With DFT-PBEsol, we obtain for NiNbSi2 (space group P4/nmm) a density of states within about 0.4 eV of the Fermi energy of 0.583 states/eV per atom, a spin polarization near the Fermi level of -3.12 % and a maximum site-projected spin moment of 0.138 μB. Calculations on Cu2ScO4 (space group I41/a) with hybrid DFT (HSE06) yield a maximum site-projected spin moment of 0.642 μB. Calculations on neutral Ag at an interstitial site in B1 InAs (simulation box of 32 atoms) with DFT (r2SCAN) yield a maximum host-atom displacement of 0.339 Å. With DFT (LDA), we obtain for neutral antisite Ca on the In sublattice (site 1 of 2) in PbIn2CaBr6 (space group R3) (simulation box of 30 atoms) a net spin magnetic moment per cell of 1 μB and a maximum site-projected spin moment of 0.437 μB.